First-principles data

- cubic yttrium sesquioxide, silicon on the yttrium site (Si$_\text{Y}$), charge +2, spin 1/2, on the Y site with 6 O at a mean 2.28 Å, about C1 symmetry, nucleus: O with 1 Si at 1.68 Å and 3 Y at 2.48 to 2.78 Å, 2.75 Å from the atom with the most spin: PBEsol on HSE06 geometries isotropic ¹⁷O hyperfine coupling a -5.24 MHz, axial ¹⁷O hyperfine coupling b (A∥ = a + 2b) -14.6 MHz, quadrupole coupling eQVzz/h of ¹⁷O -3.24 MHz, net spin on the atom (in its Voronoi cell) 0.093 electrons
- alpha-quartz silicon(IV) oxide, lithium interstitial adjacent to aluminum on the silicon site (Li$_\text{i}$–Al$_\text{Si}$), charge -1, spin 1/2, about C1 symmetry, nucleus: O with 2 Si at 1.60 to 1.63 Å, 3.63 Å from the atom with the most spin: r²SCAN on HSE06 geometries (remark: this charge is never the stable one; in a test radical the isotropic part was over 25% off the all-electron value) isotropic ¹⁷O hyperfine coupling a -31.5 MHz, axial ¹⁷O hyperfine coupling b (A∥ = a + 2b) -4.31 MHz
- β-gallium sesquioxide (space group C2/m), oxygen monovacancy adjacent to zinc on the gallium site (V$_\text{O}$–Zn$_\text{Ga}$), charge 0, spin 1/2, on the O site with 3 Ga at a mean 1.91 Å and the Ga site with 6 O at a mean 2.00 Å, about C1 symmetry, nucleus: O with 3 Ga at 1.88 to 2.03 Å and 1 Zn at 2.16 Å, 4.27 Å from the atom with the most spin: DFT-HSE06 (remark: this charge is never the stable one) isotropic ¹⁷O hyperfine coupling a -18.1 MHz, axial ¹⁷O hyperfine coupling b (A∥ = a + 2b) -1.94 MHz, quadrupole coupling eQVzz/h of ¹⁷O -3.24 MHz, field-gradient asymmetry η 0.62, net spin on the atom (in its Voronoi cell) 0.014 electrons, net s spin on the atom (in its PAW sphere) 0.002 electrons
- corundum (aluminum(III) oxide), zinc on the aluminum site adjacent to carbon on the aluminum site (Zn$_\text{Al}$–C$_\text{Al}$), charge +2, spin 1, about C1 symmetry, nucleus: O with 4 Al at 1.86 to 2.03 Å, 2.54 Å from the atom with the most spin: r²SCAN on HSE06 geometries (remark: in a test radical the isotropic part was over 25% off the all-electron value) isotropic ¹⁷O hyperfine coupling a -7.04 MHz, axial ¹⁷O hyperfine coupling b (A∥ = a + 2b) -7.43 MHz
- o-hafnium(IV) oxide (space group Pca2$_{1}$), titanium on the hafnium site adjacent to scandium on the hafnium site (Ti$_\text{Hf}$–Sc$_\text{Hf}$), charge 0, spin 1/2, about C1 symmetry, nucleus: O with 1 Ti at 2.03 Å, 1 Hf at 2.30 Å and 1 Sc at 2.38 Å, with the most spin: DD-PBE0 on HSE06 geometries (remark: a lower, rearranged state exists; the electron may be partly the host's own) isotropic ¹⁷O hyperfine coupling a -45.7 MHz, axial ¹⁷O hyperfine coupling b (A∥ = a + 2b) -122 MHz, quadrupole coupling eQVzz/h of ¹⁷O -13.1 MHz, net spin on the atom (in its Voronoi cell) 0.813 electrons
- rocksalt magnesium monoxide, nitrogen on the oxygen site adjacent to nitrogen on the oxygen site (N$_\text{O}$–N$_\text{O}$), charge -1, spin 1/2, about D2h symmetry, nucleus: O with 6 Mg at 2.05 to 2.16 Å, 3.02 Å from the atom with the most spin, mean of 4 alike: DD-PBE0 on HSE06 geometries isotropic ¹⁷O hyperfine coupling a 4.10 MHz, axial ¹⁷O hyperfine coupling b (A∥ = a + 2b) -0.30 MHz, quadrupole coupling eQVzz/h of ¹⁷O 0.58 MHz, net spin on the atom (in its Voronoi cell) -0.002 electrons
- cubic diindium trioxide, zinc on the indium site adjacent to hafnium on the indium site (Zn$_\text{In}$–Hf$_\text{In}$), charge +1, spin 1/2, on the In site with 6 O at a mean 2.19 Å and the In site with 6 O at a mean 2.19 Å, about C1 symmetry, nucleus: O with 1 Zn at 2.06 Å and 3 In at 2.24 to 2.34 Å, 2.6 Å from the atom with the most spin: DFT-HSE06 (remark: a lower, rearranged state exists) isotropic ¹⁷O hyperfine coupling a -43.6 MHz, axial ¹⁷O hyperfine coupling b (A∥ = a + 2b) -55.5 MHz, quadrupole coupling eQVzz/h of ¹⁷O -6.29 MHz, field-gradient asymmetry η 0.08, net spin on the atom (in its Voronoi cell) 0.347 electrons, net s spin on the atom (in its PAW sphere) 0.008 electrons
- cassiterite (tin(IV) oxide), molybdenum on the tin site (Mo$_\text{Sn}$), charge +1, spin 1/2, about D2h symmetry, nucleus: O with 3 Sn at 2.06 to 2.07 Å, 4.97 Å from the atom with the most spin, mean of 4 alike: DD-PBE0 on HSE06 geometries isotropic ¹⁷O hyperfine coupling a -0.48 MHz, axial ¹⁷O hyperfine coupling b (A∥ = a + 2b) -0.24 MHz, quadrupole coupling eQVzz/h of ¹⁷O 6.65 MHz, net spin on the atom (in its Voronoi cell) 0.001 electrons
- hafnon (hafnium(IV) silicate), titanium on the hafnium site adjacent to aluminum on the silicon site (Ti$_\text{Hf}$–Al$_\text{Si}$), charge +1, spin 1, about C1 symmetry, nucleus: O with 1 Al at 1.76 Å, 1 Ti at 1.95 Å and 1 Hf at 2.81 Å, 2.89 Å from the atom with the most spin: r²SCAN on HSE06 geometries (remark: in a test radical the isotropic part was over 25% off the all-electron value) isotropic ¹⁷O hyperfine coupling a -45.9 MHz, axial ¹⁷O hyperfine coupling b (A∥ = a + 2b) -43.5 MHz
- monoclinic ZrO2 (space group P21/c), Co on Zr's site, charge +2, spin 5/2, about C1 symmetry, nucleus: O with 1 Co at 1.92 Å and 3 Zr at 2.21 to 2.40 Å, 1.92 Å from the atom with the most spin: PBEsol on HSE06 geometries (remark: a lower, rearranged state exists; the ground state is unsure; another electronic state than HSE06's) isotropic ¹⁷O hyperfine coupling a -2.37 MHz, axial ¹⁷O hyperfine coupling b (A∥ = a + 2b) 1.84 MHz, quadrupole coupling eQVzz/h of ¹⁷O -3.97 MHz, net spin on the atom (in its Voronoi cell) 0.112 electrons
- HfZrO$_{4}$ (hafnium zirconate) (space group Pc), yttrium on the hafnium site adjacent to scandium on the hafnium site (Y$_\text{Hf}$–Sc$_\text{Hf}$), polar orthorhombic phase, Hf and Zr in alternate (001) planes, charge -1, spin 1/2, about C1 symmetry, nucleus: O with 2 Hf at 2.05 to 2.13 Å and 1 Zr at 2.17 Å, 4.96 Å from the atom with the most spin: r²SCAN on HSE06 geometries (remark: this charge is never the stable one; in a test radical the isotropic part was over 25% off the all-electron value) isotropic ¹⁷O hyperfine coupling a -6.37 MHz, axial ¹⁷O hyperfine coupling b (A∥ = a + 2b) -6.42 MHz
- wurtzite zinc monoxide, zinc monovacancy adjacent to silver on the zinc site (V$_\text{Zn}$–Ag$_\text{Zn}$), charge +1, spin 1, about C1 symmetry, nucleus: O with 3 Zn at 1.96 to 2.00 Å and 1 Ag at 2.25 Å, 6.22 Å from the atom with the most spin: PBEsol on HSE06 geometries (remark: the ground state is unsure) isotropic ¹⁷O hyperfine coupling a 0.64 MHz, axial ¹⁷O hyperfine coupling b (A∥ = a + 2b) 0.85 MHz, quadrupole coupling eQVzz/h of ¹⁷O -3.08 MHz, net spin on the atom (in its Voronoi cell) 0.003 electrons
- rutile titanium(IV) oxide (space group P4$_{2}$/mnm), osmium on the titanium site (Os$_\text{Ti}$), charge 0, spin 1, about D2h symmetry, nucleus: O with 2 Ti at 1.90 to 1.97 Å and 1 Os at 2.01 Å, 2.01 Å from the atom with the most spin, mean of 4 alike: r²SCAN on HSE06 geometries (remark: in a test radical the isotropic part was over 25% off the all-electron value) isotropic ¹⁷O hyperfine coupling a -3.93 MHz, axial ¹⁷O hyperfine coupling b (A∥ = a + 2b) -4.17 MHz
- tetragonal SrTiO3 (space group I4/mcm), Tc on Ti's site, charge 0, spin 3/2, about C1 symmetry, nucleus: O with 1 Tc at 1.97 Å, 1 Ti at 1.99 Å and 3 Sr at 2.65 to 2.77 Å, 1.97 Å from the atom with the most spin: DFT-HSE06 (remark: some of the distortion may be the host's own) isotropic ¹⁷O hyperfine coupling a -0.64 MHz, axial ¹⁷O hyperfine coupling b (A∥ = a + 2b) 3.02 MHz, quadrupole coupling eQVzz/h of ¹⁷O -3.08 MHz, field-gradient asymmetry η 0.04, net spin on the atom (in its Voronoi cell) 0.111 electrons, net s spin on the atom (in its PAW sphere) 0.001 electrons